Computed values

Task: estimate the HISS result for C on O's site next to interstitial H in monoclinic HfO2 (P21/c) (on the O site with 3 Hf neighbours at a mean 2.08 Å, net spin 0 μB at charge +1 and 1 μB at charge 0) (remark: it has rearranged away from the named sites; a lower electronic state was found; one charge is never the lowest (negative U); the host also self-traps holes; such values missed their lab check).
Answer: classical (Franck-Condon) emission energy for radiative hole capture at charge 0 1.18 eV

Task: estimate the DD-r2SCAN result for substitutional Be in silicon (Si) (total spin moment of 0 μB in the 0 charge state and 1 μB in the -1 charge state) (remark: the spin is unsure; depends on the cell's size; such values missed their lab check).
Answer: vertical luminescence energy for conduction-band electron capture, initial defect charge 0 1.01 eV, vertical electron photoionization energy of the defect in charge state -1 1.04 eV, classical (Franck-Condon) emission energy for radiative hole capture at charge -1 0.10 eV and vertical absorption energy for exciting a valence band electron to the defect at charge 0 0.13 eV

Task: estimate the HISS result for a defect pair of H at an interstitial site and P substituting for Si in beta-silicon nitride (total spin moment of 1 μB in the +1 charge state and 0 μB in the 0 charge state) (remark: it has rearranged away from the named sites; one charge is never the lowest (negative U); such values missed their lab check).
Answer: vertical luminescence energy for conduction-band electron capture, initial defect charge +1 3.30 eV, vertical electron photoionization energy of the defect in charge state 0 6.06 eV, classical (Franck-Condon) emission energy for radiative hole capture at charge 0 0.56 eV and vertical absorption energy for exciting a valence band electron to the defect at charge +1 3.33 eV